Q: What does DFT (PBEsol) give for dinickel boride in I4/mcm (biaxial ε_∥ = +1%, (001) plane)?
A: The lowest optical phonon frequency at Γ (imaginary shown as negative) is 155.4 cm⁻¹.

Task: estimate the r2SCAN meta-GGA result for dititanium carbide in P-3m1.
Answer: atomic volume 13.3 A^3/atom

Task: estimate the HSE06 hybrid DFT result for Cu2 S1 Se1 Sn1 Te2 Zn1 in Cm.
Answer: E_f -0.42 eV/atom

Q: What does DFT (PBEsol) give for Co1 Nb1 Rh1 Zn1 in I-4m2 (under an applied pressure of 20 GPa)?
A: The lowest optical phonon frequency at Γ (imaginary shown as negative) is 188.1 cm⁻¹.

Q: What does evGW@r²SCAN give for Pb3 S4 Sn1 in R-3m?
A: The calculated direct band gap is 0.489 eV.

Task: estimate the CHGNet 0.3.0 (machine-learned potential) result for CoPdAgIn in Pmmm (+1.5% shear strain between [001] and [010]) (remark: doubtful: it relaxed to a cell whose proportions differ from the given one's by over 8%; without LO-TO splitting).
Answer: highest phonon wavenumber at q = 0 (without LO–TO splitting) 202 cm⁻¹

Task: estimate the PET-OMat-S (machine-learned potential) result for Hf1 N4 Ti1 V2 in P3m1.
Answer: atomic volume 11.5 A^3/atom

Q: What does r²SCAN+SOC give for Cu5 In1 in C2/m ((001)-plane biaxial strain: +3%, cell clamped out of plane)?
A: The average DOS within approximately ±0.2 eV of the Fermi level is 0.311 states/eV per atom.

Q: What does r2SCAN meta-GGA give for Nb2TaMo3 in Cmm2?
A: The calculated density is 10.83 g/cm^3, the mean nearest-neighbour distance is 2.734 Å, the a is 3.200 Å, the b is 4.586 Å, the lattice parameter c is 13.68 Å and the average Ta-site bond length (14 nearest neighbors) is 2.998 Å.

Task: estimate the HISS result for Co1 Cu2 Mg2 Zn1 in C2/m.
Answer: B_0 99 GPa

Task: estimate the r²SCAN+D3(BJ) result for Hg1 Mg1 Se4 Zn2 in I-42m.
Answer: calculated VBM–CBM gap 1.44 eV

Task: estimate the DFT-LDA result for Ta8Au in I4/mmm.
Answer: average DOS within approximately ±0.2 eV of the Fermi level 0.809 states/eV per atom

Task: estimate the HSE06+D3(BJ) result for silicon monoselenide in Cmc21.
Answer: calculated VBM–CBM gap 1.13 eV

Task: estimate the DFT (PBEsol) result for Al9 Nb1 W1 Zr1 in Fmm2 (remark: doubtful).
Answer: electron-phonon coupling constant λ 0.108 and electronic MFP λ_e (T = 300 K) 18.65 nm

Q: What does r2SCAN meta-GGA give for Al1 Ga2 Ir3 in P4/mmm?
A: The average DOS within approximately ±0.2 eV of the Fermi level is 0.348 states/eV per atom, the orientationally averaged unscreened plasma frequency is 4.450 eV, the intraband plasma frequency ω_p (E ∥ ab) is 4.489 eV, the c-axis Drude plasma frequency is 4.372 eV, the direction-averaged ρλ is 20.76 10⁻¹⁶ Ω m² and the bulk resistivity × MFP, basal plane is 20.28 10⁻¹⁶ Ω m².

Q: What does r2SCAN meta-GGA give for La1 Sn2 in P-3m1?
A: The average DOS within approximately ±0.2 eV of the Fermi level is 0.702 states/eV per atom, the Fermi velocity averaged over the Fermi surface is 5.407 10⁵ m/s, the orientationally averaged unscreened plasma frequency is 4.874 eV, the intraband plasma frequency ω_p (E ∥ ab) is 5.408 eV, the c-axis Drude plasma frequency is 3.575 eV and the direction-averaged ρλ is 14.23 10⁻¹⁶ Ω m².